When LiCuP2N4 (I-4) is calculated with hybrid DFT (HSE06), the calculated minimum direct energy gap is 4.07 eV.
We ran hybrid DFT (HSE06) on CaYAlO4 (CALYO) (Pnma) and found that its calculated minimum direct energy gap is 5.92 eV.
When CaPt (P2_13) is calculated with DFT (r2SCAN), the calculated minimum direct energy gap is 0.14 eV.
We ran hybrid DFT (HSE06) on Zn3Sn5Ge2P6 (I-43m) and found that its calculated minimum direct energy gap is 1.15 eV.
We ran hybrid DFT (HSE06) on K3CuGeSi3 (Pmn2_1) and found that its calculated minimum direct energy gap is 1.72 eV and its calculated band-gap energy (incl. SOC) is 1.58 eV.
We ran hybrid DFT (HSE06) on Bi2HfO4S (P4/mmm) and found that its calculated minimum direct energy gap is 2.19 eV.
We ran hybrid DFT (HSE06) on Cs3Ca2F7 (I4/mmm) and found that its calculated minimum direct energy gap is 8.59 eV.
When CaSn3Te4 (I-43m) is calculated with hybrid DFT (HSE06), the calculated minimum direct energy gap is 1.13 eV and the calculated band-gap energy (incl. SOC) is 0.99 eV.